Calculated properties

DFT-r2SCAN gives pyrochlore Pt2Y2O7 a volume of 12.0 Å³/atom.

r2SCAN+U predicts that V5Li3O10 [No. 1] (remark: the magnetic order is undecided) has a net magnetic moment of 0.00 μB/atom.